Calculated properties

Calculations on ZnGeN2 in R3m (on the lattice of ZnSiN2) with PBE (remark: doubtful) yield an average distance from the Ge site to the atoms in its nearest-neighbour shell of 1.755 angstrom.